- gas-phase ligand exchange SnCl2 + CH3C(O)OH → Sn(CH3C(O)O)Cl + HCl: transition-state theory with Eckart tunneling on PBE0-D3(BJ)//ωB97X-D3(BJ) (remark: the same calculation in ωB97M-V missed its lab check on rates) common logarithm of the high-pressure limiting rate coefficient in cm³ molecule⁻¹ s⁻¹ at 100 °C -14.8, common logarithm of the high-pressure limiting rate coefficient in cm³ molecule⁻¹ s⁻¹ at 200 °C -14.8, common logarithm of the high-pressure limiting rate coefficient in cm³ molecule⁻¹ s⁻¹ at 300 °C -14.7, common logarithm of the high-pressure limiting rate coefficient in cm³ molecule⁻¹ s⁻¹ at 400 °C -14.6
- the gas-phase oxidative addition Co(CH2CHCH2)(CO)2 + CH4 → CoH(CH2CHCH2)(CH3)(CO)2: transition-state theory with Eckart tunneling on r2SCAN-D4//ωB97X-D3(BJ) (remark: the same calculation in ωB97M-V missed its lab check on rates; may be far slower at low pressure) common logarithm of the high-pressure limiting rate coefficient in cm³ molecule⁻¹ s⁻¹ at 100 °C -28.8, common logarithm of the high-pressure limiting rate coefficient in cm³ molecule⁻¹ s⁻¹ at 200 °C -25.5, common logarithm of the high-pressure limiting rate coefficient in cm³ molecule⁻¹ s⁻¹ at 300 °C -23.3, common logarithm of the high-pressure limiting rate coefficient in cm³ molecule⁻¹ s⁻¹ at 400 °C -21.7